Computed values

formula & case & functional & length of lattice vector a [Å] & average distance from the dopant site to its 6 nearest neighbors [Å] & relative change in volume per atom [%] \\
\hline
cubic Si$_{3}$N$_{4}$ & substitutional B on the Si site (B$_{\mathrm{Si}}$) (6-fold site), 1 of 12 replaced & PBE & 7.793 & 1.973 & 0.178 \\